Computed values

Calculations on trigonal Mn$_6$N [P$\bar{3}$1m, trigonal] (+1.6% isotropic strain within the (0001) plane) with r²SCAN+rVV10 yield an average volume per atom of 10 Å³/atom.
With MS0, we obtain for monoclinic Na$_2$In$_2$S$_3$Se [C2, monoclinic] an electron effective mass m* of 0.30 m_e.
With r2SCAN, we obtain for tetragonal LaMnSi$_3$ [I4mm, tetragonal] an average DOS within approximately ±0.2 eV of the Fermi level of 0.548 states/eV per atom.
Calculations on orthorhombic RbAlS$_2$ [Ama2, orthorhombic] with PBEsol yield an electron effective mass m* of 0.37 m_e.